DFT results

When an O atom (bonded to 2 Ga and 1 Zn; 3.28 Å from the defect) at interstitial H (charge -1; as H on metal; nearest metals Zn at 1.6 Å, Zn at 1.7 Å, Zn at 2.5 Å, Zn at 2.9 Å and Zn at 3.1 Å) in a-InGaZnO₄ (low density, 5.53 g/cc) is calculated with r2SCAN (remark: such values missed their lab check; a learned potential made the glass; usually not the lowest form at this charge; includes a lasting rearrangement of the glass), the ¹⁷O QCC (C_Q) is 4.96 MHz and the quadrupolar asymmetry parameter η_Q is 0.36.

When H2 adsorbed on amorphous SiO2 with 4.1 OH per nm², carrying the product of O-H* + MoCp2H2 → O-MoH(C5H5)2* + H2 (1.45 nm² periodic slab, gas held at 10 Pa) is calculated with transition-state theory on HSE06-D3(BJ)//r²SCAN+rVV10 (remark: not checked against measurements; one patch of a glass that a learned potential made; the precursor's own reaction is doubtful; the slab has a lower form), the log10 θ_eq of the intact molecule at 250 °C, neglecting reactions is -7.2.